Relaxed structures from a DFT study of Hf at the Σ11 (113)[1-10] symmetric tilt grain boundary in fcc Cu

They can include metastable forms and reference structures, such as a clean host or a free molecule. Learned potentials proposed many of the starting structures, and made any amorphous part.

A slab (Cu175Hf), relaxed in r2SCAN with the first 24 atoms held:
176
Lattice="5.0567 -8.3857 0 5.0567 8.3857 0 0 0 35.59" pbc="T T F"
Cu 3.157 -3.975 16.061
Cu 5.686 -3.975 16.061
Cu 1.893 0.218 16.061
Cu 4.422 0.218 16.061
Cu 6.95 0.218 16.061
Cu 9.479 0.218 16.061
Cu 3.157 4.411 16.061
Cu 5.686 4.411 16.061
Cu 5.686 -6.247 17.254
Cu 1.893 -2.054 17.254
Cu 4.422 -2.054 17.254
Cu 6.95 -2.054 17.254
Cu 3.158 2.139 17.254
Cu 5.686 2.139 17.254
Cu 8.214 2.139 17.254
Cu 4.422 6.332 17.254
Cu 3.157 -3.977 18.452
Cu 5.686 -3.977 18.452
Cu 1.893 0.216 18.452
Cu 4.422 0.216 18.452
Cu 6.95 0.216 18.452
Cu 9.479 0.216 18.452
Cu 3.157 4.409 18.452
Cu 5.686 4.409 18.452
Cu 4.448 -4.371 6.506
Cu 6.976 -4.371 6.507
Cu 0.655 -0.178 6.507
Cu 3.184 -0.178 6.507
Cu 5.712 -0.178 6.507
Cu 8.24 -0.178 6.507
Cu 4.447 4.014 6.506
Cu 6.976 4.015 6.507
Cu 4.448 -6.658 7.432
Cu 3.184 -2.465 7.431
Cu 5.712 -2.465 7.431
Cu 8.24 -2.465 7.431
Cu 1.92 1.728 7.43
Cu 4.448 1.727 7.432
Cu 6.976 1.728 7.432
Cu 5.712 5.92 7.431
Cu 3.182 -4.777 8.559
Cu 5.71 -4.777 8.559
Cu 1.918 -0.584 8.56
Cu 4.446 -0.584 8.559
Cu 6.974 -0.584 8.559
Cu 9.502 -0.584 8.559
Cu 3.182 3.608 8.559
Cu 5.71 3.609 8.559
Cu 5.708 -7.045 9.623
Cu 1.915 -2.852 9.624
Cu 4.443 -2.852 9.624
Cu 6.971 -2.852 9.623
Cu 3.179 1.341 9.624
Cu 5.707 1.341 9.625
Cu 8.236 1.341 9.625
Cu 4.443 5.534 9.624
Cu 4.439 -5.135 10.709
Cu 6.968 -5.135 10.709
Cu 0.647 -0.942 10.709
Cu 3.175 -0.942 10.71
Cu 5.704 -0.942 10.709
Cu 8.232 -0.942 10.709
Cu 4.439 3.251 10.709
Cu 6.968 3.251 10.709
Cu 3.17 -3.225 11.782
Cu 5.699 -3.225 11.782
Cu 1.906 0.968 11.782
Cu 4.434 0.968 11.782
Cu 6.963 0.968 11.783
Cu 9.492 0.968 11.782
Cu 3.17 5.161 11.782
Cu 5.698 5.161 11.782
Cu 5.695 -5.515 12.87
Cu 1.902 -1.322 12.87
Cu 4.431 -1.323 12.87
Cu 6.959 -1.323 12.871
Cu 3.166 2.871 12.87
Cu 5.695 2.871 12.87
Cu 8.223 2.87 12.87
Cu 4.43 7.063 12.87
Cu 4.427 -3.605 13.929
Cu 6.955 -3.605 13.929
Cu 0.634 0.588 13.928
Cu 3.163 0.588 13.928
Cu 5.69 0.588 13.928
Cu 8.22 0.588 13.928
Cu 4.427 4.781 13.928
Cu 6.955 4.781 13.928
Cu 4.425 -5.893 15.045
Cu 3.161 -1.7 15.045
Cu 5.689 -1.7 15.046
Cu 8.217 -1.7 15.046
Cu 1.896 2.492 15.045
Cu 4.425 2.494 15.046
Cu 6.953 2.493 15.045
Cu 5.689 6.686 15.045
Cu 4.426 -5.893 19.461
Cu 3.159 -1.702 19.459
Cu 5.689 -1.703 19.464
Cu 8.217 -1.703 19.463
Cu 1.896 2.491 19.463
Cu 4.423 2.492 19.462
Cu 6.953 2.493 19.46
Cu 5.689 6.683 19.459
Cu 4.43 -3.603 20.59
Cu 6.957 -3.608 20.595
Cu 0.635 0.587 20.586
Cu 3.164 0.587 20.586
Cu 5.699 0.586 20.578
Cu 8.216 0.586 20.578
Cu 4.427 4.782 20.591
Cu 6.957 4.78 20.589
Cu 5.695 -5.515 21.641
Cu 1.903 -1.325 21.632
Cu 4.433 -1.326 21.636
Cu 6.961 -1.328 21.64
Cu 3.167 2.871 21.641
Cu 5.696 2.869 21.632
Cu 8.223 2.869 21.632
Cu 4.431 7.059 21.637
Cu 3.169 -3.226 22.737
Cu 5.701 -3.226 22.748
Cu 1.906 0.974 22.723
Cu 4.449 0.958 22.712
Cu 6.962 0.958 22.732
Cu 9.476 0.959 22.714
Cu 3.168 5.159 22.749
Cu 5.699 5.161 22.738
Cu 4.426 -5.132 23.792
Cu 6.966 -5.138 23.823
Cu 0.653 -0.94 23.793
Cu 3.166 -0.942 23.793
Cu 5.697 -0.94 23.814
Cu 8.234 -0.94 23.813
Cu 6.965 3.237 23.791
Cu 4.448 3.253 23.792
Cu 5.672 -7.056 24.854
Cu 1.911 -2.888 24.895
Cu 4.421 -2.822 24.895
Cu 6.969 -2.831 24.909
Cu 3.211 1.327 24.852
Cu 5.714 1.333 24.893
Cu 8.223 1.334 24.892
Cu 4.459 5.566 24.897
Cu 5.667 -4.709 25.947
Cu 3.218 3.675 25.946
Cu 3.169 -4.781 25.971
Cu 1.917 -0.646 25.963
Cu 4.427 -0.577 26.002
Cu 6.973 -0.578 25.985
Cu 9.519 -0.575 26.003
Cu 5.717 3.603 25.971
Cu 4.381 -6.721 27.083
Cu 3.191 -2.538 27.079
Cu 5.72 -2.503 27.085
Cu 8.229 -2.503 27.084
Hf 1.919 1.73 27.149
Cu 4.514 1.665 27.083
Cu 6.977 1.668 27.057
Cu 5.702 5.848 27.078
Cu 4.468 -4.453 28.171
Cu 5.714 -0.224 28.199
Cu 8.243 -0.223 28.2
Cu 4.428 3.931 28.169
Cu 6.977 3.959 28.181
Cu 0.626 -0.276 28.281
Cu 3.217 -0.277 28.277
Cu 6.976 -4.312 28.375
Cu 1.921 -2.177 29.14
Cu 5.742 2.055 29.14
Cu 8.215 2.055 29.141
Cu 4.48 -2.205 29.16
Cu 6.978 -2.028 29.191
Cu 4.419 6.179 29.159
Cu 5.682 -6.311 29.317
Cu 3.218 2.073 29.316

A slab (Cu175Hf), relaxed in r2SCAN with the first 24 atoms held:
176
Lattice="5.0567 -8.3857 0 5.0567 8.3857 0 0 0 35.59" pbc="T T F"
Cu 3.157 -3.975 16.061
Cu 5.686 -3.975 16.061
Cu 1.893 0.218 16.061
Cu 4.422 0.218 16.061
Cu 6.95 0.218 16.061
Cu 9.479 0.218 16.061
Cu 3.157 4.411 16.061
Cu 5.686 4.411 16.061
Cu 5.686 -6.247 17.254
Cu 1.893 -2.054 17.254
Cu 4.422 -2.054 17.254
Cu 6.95 -2.054 17.254
Cu 3.158 2.139 17.254
Cu 5.686 2.139 17.254
Cu 8.214 2.139 17.254
Cu 4.422 6.332 17.254
Cu 3.157 -3.977 18.452
Cu 5.686 -3.977 18.452
Cu 1.893 0.216 18.452
Cu 4.422 0.216 18.452
Cu 6.95 0.216 18.452
Cu 9.479 0.216 18.452
Cu 3.157 4.409 18.452
Cu 5.686 4.409 18.452
Cu 4.448 -4.372 6.505
Cu 6.976 -4.373 6.505
Cu 0.655 -0.179 6.506
Cu 3.183 -0.179 6.505
Cu 5.712 -0.18 6.506
Cu 8.24 -0.18 6.506
Cu 4.448 4.014 6.506
Cu 6.976 4.013 6.506
Cu 4.448 -6.659 7.43
Cu 3.184 -2.466 7.43
Cu 5.713 -2.467 7.43
Cu 8.24 -2.467 7.43
Cu 1.919 1.726 7.431
Cu 4.448 1.726 7.431
Cu 6.976 1.726 7.431
Cu 5.712 5.919 7.43
Cu 3.182 -4.778 8.559
Cu 5.71 -4.778 8.558
Cu 1.918 -0.585 8.559
Cu 4.446 -0.586 8.559
Cu 6.974 -0.586 8.559
Cu 9.502 -0.585 8.559
Cu 3.182 3.608 8.559
Cu 5.71 3.608 8.559
Cu 5.707 -7.046 9.623
Cu 1.915 -2.853 9.623
Cu 4.443 -2.853 9.623
Cu 6.971 -2.853 9.624
Cu 3.179 1.34 9.623
Cu 5.707 1.34 9.623
Cu 8.236 1.34 9.623
Cu 4.443 5.533 9.623
Cu 4.439 -5.136 10.709
Cu 6.968 -5.136 10.708
Cu 0.647 -0.943 10.709
Cu 3.175 -0.943 10.709
Cu 5.704 -0.943 10.709
Cu 8.232 -0.943 10.709
Cu 6.968 3.25 10.709
Cu 4.439 3.25 10.709
Cu 3.17 -3.226 11.781
Cu 5.698 -3.226 11.782
Cu 1.906 0.967 11.781
Cu 4.434 0.967 11.782
Cu 6.963 0.967 11.781
Cu 9.491 0.967 11.782
Cu 3.17 5.16 11.782
Cu 5.698 5.16 11.781
Cu 5.695 -5.516 12.87
Cu 1.902 -1.323 12.87
Cu 4.431 -1.323 12.87
Cu 6.959 -1.323 12.871
Cu 3.166 2.87 12.87
Cu 5.695 2.87 12.87
Cu 8.223 2.87 12.87
Cu 4.431 7.062 12.87
Cu 4.427 -3.605 13.929
Cu 6.955 -3.605 13.928
Cu 0.634 0.588 13.927
Cu 3.162 0.587 13.928
Cu 5.691 0.588 13.928
Cu 8.219 0.588 13.928
Cu 4.427 4.78 13.929
Cu 6.955 4.78 13.927
Cu 4.425 -5.893 15.045
Cu 3.161 -1.7 15.045
Cu 5.689 -1.7 15.046
Cu 8.218 -1.7 15.046
Cu 1.896 2.493 15.046
Cu 4.425 2.492 15.045
Cu 6.953 2.493 15.046
Cu 5.689 6.686 15.045
Cu 4.425 -5.895 19.463
Cu 3.159 -1.701 19.46
Cu 5.689 -1.701 19.459
Cu 8.218 -1.701 19.459
Cu 1.896 2.493 19.46
Cu 4.424 2.49 19.464
Cu 6.952 2.491 19.457
Cu 5.689 6.684 19.46
Cu 4.43 -3.604 20.586
Cu 6.957 -3.604 20.586
Cu 0.637 0.589 20.588
Cu 3.163 0.59 20.588
Cu 5.692 0.588 20.588
Cu 8.222 0.588 20.587
Cu 4.428 4.78 20.587
Cu 6.957 4.781 20.589
Cu 5.697 -5.515 21.637
Cu 1.903 -1.323 21.636
Cu 4.432 -1.322 21.629
Cu 6.96 -1.325 21.632
Cu 3.164 2.872 21.638
Cu 5.697 2.869 21.631
Cu 8.223 2.869 21.631
Cu 4.431 7.063 21.63
Cu 3.173 -3.227 22.731
Cu 5.699 -3.226 22.735
Cu 1.906 0.972 22.739
Cu 4.433 0.969 22.735
Cu 6.963 0.963 22.73
Cu 9.493 0.969 22.734
Cu 3.17 5.162 22.735
Cu 5.695 5.159 22.732
Cu 4.442 -5.135 23.798
Cu 6.966 -5.12 23.811
Cu 0.643 -0.94 23.793
Cu 3.175 -0.941 23.791
Cu 5.702 -0.944 23.795
Cu 8.23 -0.943 23.796
Cu 4.434 3.249 23.799
Cu 6.966 3.248 23.79
Cu 5.715 -7.029 24.892
Cu 1.913 -2.858 24.876
Cu 4.439 -2.856 24.884
Cu 6.97 -2.849 24.895
Cu 5.705 1.342 24.883
Cu 8.235 1.343 24.883
Cu 3.168 1.355 24.892
Cu 4.444 5.529 24.885
Cu 1.915 -0.587 25.944
Cu 4.427 -0.562 25.941
Cu 9.518 -0.56 25.941
Cu 3.178 -4.771 25.953
Cu 5.718 -4.753 26.015
Cu 6.972 -0.557 25.958
Cu 3.173 3.631 26.013
Cu 5.713 3.613 25.954
Cu 4.459 -6.696 27.036
Cu 3.178 -2.519 27.038
Cu 5.702 -2.452 27.024
Cu 8.243 -2.451 27.023
Cu 4.434 1.689 27.035
Cu 6.975 1.703 27.038
Cu 5.712 5.866 27.037
Cu 1.918 1.675 27.074
Cu 0.666 -0.27 28.138
Cu 3.169 -0.269 28.136
Cu 5.666 -0.156 28.127
Cu 8.284 -0.157 28.128
Cu 4.376 -4.443 28.175
Cu 4.523 3.944 28.176
Cu 6.978 3.981 28.169
Hf 6.977 -4.289 28.501
Cu 1.918 -2.151 29.112
Cu 4.514 -2.165 29.107
Cu 5.738 2.067 29.124
Cu 8.218 2.068 29.125
Cu 4.377 6.219 29.105
Cu 5.652 -6.452 29.176
Cu 6.973 -1.811 29.241
Cu 3.248 1.935 29.175

A slab (Cu175Hf), relaxed in r2SCAN with the first 24 atoms held:
176
Lattice="5.0567 -8.3857 0 5.0567 8.3857 0 0 0 35.59" pbc="T T F"
Cu 3.157 -3.975 16.061
Cu 5.686 -3.975 16.061
Cu 1.893 0.218 16.061
Cu 4.422 0.218 16.061
Cu 6.95 0.218 16.061
Cu 9.479 0.218 16.061
Cu 3.157 4.411 16.061
Cu 5.686 4.411 16.061
Cu 5.686 -6.247 17.254
Cu 1.893 -2.054 17.254
Cu 4.422 -2.054 17.254
Cu 6.95 -2.054 17.254
Cu 3.158 2.139 17.254
Cu 5.686 2.139 17.254
Cu 8.214 2.139 17.254
Cu 4.422 6.332 17.254
Cu 3.157 -3.977 18.452
Cu 5.686 -3.977 18.452
Cu 1.893 0.216 18.452
Cu 4.422 0.216 18.452
Cu 6.95 0.216 18.452
Cu 9.479 0.216 18.452
Cu 3.157 4.409 18.452
Cu 5.686 4.409 18.452
Cu 4.449 -4.369 6.505
Cu 6.978 -4.368 6.506
Cu 0.656 -0.176 6.506
Cu 3.185 -0.176 6.506
Cu 5.713 -0.176 6.505
Cu 8.241 -0.176 6.506
Cu 4.449 4.017 6.505
Cu 6.978 4.017 6.505
Cu 4.449 -6.656 7.431
Cu 3.185 -2.463 7.43
Cu 5.713 -2.463 7.43
Cu 8.242 -2.463 7.431
Cu 1.921 1.73 7.431
Cu 4.449 1.73 7.431
Cu 6.977 1.73 7.43
Cu 5.713 5.922 7.43
Cu 3.183 -4.775 8.559
Cu 5.711 -4.774 8.559
Cu 1.919 -0.582 8.559
Cu 4.447 -0.582 8.559
Cu 6.975 -0.582 8.559
Cu 9.504 -0.582 8.559
Cu 3.183 3.611 8.559
Cu 5.711 3.611 8.559
Cu 5.708 -7.042 9.624
Cu 1.916 -2.85 9.624
Cu 4.444 -2.85 9.624
Cu 6.973 -2.85 9.624
Cu 3.18 1.343 9.624
Cu 5.708 1.343 9.624
Cu 8.236 1.343 9.624
Cu 4.444 5.536 9.624
Cu 4.44 -5.133 10.709
Cu 6.969 -5.133 10.709
Cu 0.648 -0.94 10.71
Cu 3.176 -0.94 10.709
Cu 5.704 -0.94 10.709
Cu 8.233 -0.94 10.709
Cu 4.44 3.253 10.709
Cu 6.969 3.253 10.709
Cu 3.171 -3.223 11.782
Cu 5.699 -3.224 11.782
Cu 1.907 0.97 11.782
Cu 4.435 0.97 11.783
Cu 6.963 0.97 11.783
Cu 9.492 0.969 11.782
Cu 3.171 5.162 11.782
Cu 5.699 5.163 11.782
Cu 5.695 -5.514 12.871
Cu 1.903 -1.321 12.871
Cu 4.431 -1.321 12.87
Cu 6.96 -1.321 12.87
Cu 3.167 2.872 12.87
Cu 5.695 2.872 12.869
Cu 8.224 2.872 12.87
Cu 4.431 7.064 12.871
Cu 4.427 -3.604 13.928
Cu 6.955 -3.604 13.928
Cu 0.634 0.589 13.928
Cu 3.163 0.589 13.929
Cu 5.691 0.589 13.929
Cu 8.22 0.589 13.929
Cu 4.427 4.781 13.928
Cu 6.955 4.781 13.928
Cu 4.425 -5.893 15.046
Cu 3.161 -1.699 15.046
Cu 5.689 -1.7 15.045
Cu 8.217 -1.7 15.046
Cu 1.897 2.493 15.046
Cu 4.425 2.493 15.045
Cu 6.954 2.493 15.045
Cu 5.689 6.686 15.046
Cu 4.426 -5.893 19.461
Cu 3.162 -1.7 19.459
Cu 5.691 -1.701 19.46
Cu 8.219 -1.701 19.459
Cu 1.897 2.492 19.461
Cu 4.426 2.492 19.461
Cu 6.955 2.493 19.46
Cu 5.69 6.685 19.461
Cu 4.432 -3.601 20.588
Cu 6.958 -3.601 20.588
Cu 0.639 0.591 20.59
Cu 3.166 0.591 20.586
Cu 5.695 0.589 20.579
Cu 8.225 0.589 20.587
Cu 4.43 4.783 20.587
Cu 6.961 4.783 20.586
Cu 5.699 -5.512 21.637
Cu 1.908 -1.321 21.633
Cu 4.435 -1.321 21.634
Cu 6.963 -1.321 21.634
Cu 3.167 2.874 21.637
Cu 5.698 2.873 21.633
Cu 8.23 2.873 21.636
Cu 4.434 7.065 21.633
Cu 3.177 -3.222 22.733
Cu 5.703 -3.223 22.739
Cu 1.911 0.971 22.736
Cu 4.441 0.972 22.722
Cu 6.964 0.972 22.72
Cu 9.494 0.972 22.735
Cu 3.171 5.164 22.733
Cu 5.702 5.163 22.729
Cu 4.443 -5.125 23.81
Cu 6.969 -5.125 23.811
Cu 0.65 -0.939 23.794
Cu 3.186 -0.936 23.795
Cu 5.707 -0.938 23.8
Cu 8.227 -0.935 23.796
Cu 4.441 3.258 23.798
Cu 6.971 3.258 23.797
Cu 5.711 -7.03 24.878
Cu 1.925 -2.847 24.879
Cu 4.45 -2.842 24.897
Cu 6.973 -2.842 24.898
Cu 3.192 1.349 24.875
Cu 5.711 1.338 24.869
Cu 8.23 1.351 24.875
Cu 4.441 5.539 24.881
Cu 1.935 -0.561 25.937
Cu 9.497 -0.561 25.939
Cu 3.188 -4.753 25.972
Cu 5.715 -4.751 25.996
Cu 4.453 -0.559 25.981
Cu 6.98 -0.56 25.982
Cu 3.185 3.631 25.972
Cu 5.716 3.618 25.953
Cu 4.454 -6.679 27.034
Cu 3.185 -2.465 27.034
Cu 8.25 -2.466 27.035
Cu 1.923 1.708 27.034
Cu 4.465 1.709 27.017
Cu 6.971 1.708 27.018
Cu 5.718 5.876 26.999
Cu 5.718 -2.477 27.05
Cu 0.664 -0.253 28.072
Cu 4.455 -4.365 28.21
Cu 6.98 -4.365 28.209
Cu 5.719 -0.164 28.179
Cu 3.175 -0.136 28.222
Cu 8.263 -0.137 28.222
Cu 4.465 4.046 28.155
Cu 6.971 4.044 28.154
Cu 1.92 -2.072 29.091
Cu 4.448 -2.074 29.096
Cu 6.992 -2.074 29.096
Cu 5.718 2.121 29.101
Cu 3.274 2.167 29.093
Cu 8.162 2.164 29.096
Cu 4.463 6.315 29.091
Hf 5.718 -6.432 29.352
